According to r2SCAN on HSE06 geometries, Si on Al's site next to a vacancy of N in wurtzite AlN in P63mc (charge -1, spin 1/2, about Cs symmetry, nucleus: N with 1 Si at 1.87 Å and 3 Al at 1.90 to 1.93 Å, 4.13 Å from the atom with the most spin, mean of 2 alike) has a quadrupolar coupling constant CQ for nitrogen-14 of 1.03 MHz and a site spin magnetisation (Voronoi-cell integration) of 0.023 electrons.
At the r2SCAN on HSE06 geometries level, a complex of a vacant N site and Ge on the Ga site in gallium nitride (charge +1, spin 1/2, about C3v symmetry, nucleus: N with 1 Ge at 1.92 Å and 3 Ga at 1.97 Å, 1.92 Å from the atom with the most spin, mean of 3 alike) shows a quadrupolar coupling constant CQ for nitrogen-14 of 0.93 MHz and a site spin magnetisation (Voronoi-cell integration) of 0.069 electrons.